Calculated properties

amorphous In-Ga-Zn oxide (In:Ga:Zn = 5:1:6), O atom (neighbours Zn at 1.98 Å (which has 4 O), Zn at 2.00 Å (4 O), In at 2.04 Å (4 O); 3.4 Å from the defect) at interstitial H (charge -1; as H on metal; nearest metals Zn at 1.6 Å, In at 2.0 Å, Zn at 3.0 Å, Ga at 3.1 Å and Zn at 3.2 Å) / HSE06 on r2SCAN geometries (remark: such values missed their lab check; a learned potential made the glass; usually not the lowest form at this charge) / ¹⁷O quadrupolar coupling constant C_Q: -5.81 MHz / asymmetry parameter η of the electric field gradient tensor: 0.67
free-standing (001) slab of polar orthorhombic (Pca21) Hf0.5Zr0.5O2 with 6 cation layers, polar axis c, Hf and Zr in alternate planes, at +3% biaxial strain, with 1 × (OH⁻ added on the positive face and H⁺ added on the negative face) per 28 Å² cell / r2SCAN+rVV10 (remark: not checked against measurements) / ⟨M–O⟩ bond length of 2-coordinated O at the positive polar (P⁺) termination: 2.06 Å / mean Bader partial charge on oxygen atoms bridging 2 cations at the face toward which the polarization points: -1.31 e / ⟨M–O⟩ bond length of 3-coordinated O at the positive polar (P⁺) termination: 2.17 Å / mean Bader partial charge on oxygen atoms bridging 3 cations at the face toward which the polarization points: -1.27 e / ⟨M–O⟩ bond length of 4-coordinated O at the positive polar (P⁺) termination: 2.25 Å / mean Bader partial charge on oxygen atoms bridging 4 cations at the face toward which the polarization points: -1.36 e
amorphous Si3N4 with 4.3×10¹⁴ cm⁻² NH2 and 4.3×10¹⁴ cm⁻² NH, reaction RuCpEt(CO)2 → RuC9H10O2* (in which the surface's Si-N bond parts; RuCpEt(CO)2 = dicarbonyl(cyclopentadienyl)(ethyl)ruthenium) at a full inhibitor layer of acetic acid (bound by AcOH + NH2* → C2H3O2* + NH3; 4.3 per nm²), 1.16 nm² supercell / HSE06-D3(BJ)//r2SCAN+rVV10 (remark: not checked against measurements; its edge-sharing tetrahedra may be unusually reactive; one patch of a glass that a learned potential made; the slab has a lower form) / E_TS relative to the separated reactants: 0.89 eV / energy barrier with respect to the adsorbed state: 1.72 eV / E_TS(inhibited) − E_TS(uninhibited), each at its best site: 0.61 eV / reaction energy from the separated reactants to the adsorbed products: -0.49 eV
Sn-doped CaTiO3 perovskite (7 Sn replacing Ti per 8 f.u.), unstressed P-1 structure, one quasi-random configuration, a ≤ b ≤ c in pseudocubic notation / PBEsol (remark: the same calculation in PBEsol on the r2SCAN+rVV10 structure missed its lab check) / optical dielectric constant ε_opt (E ∥ a): 4.51 / relative permittivity at optical frequencies for E ∥ b: 4.56 / clamped-ion dielectric constant in the c direction: 4.54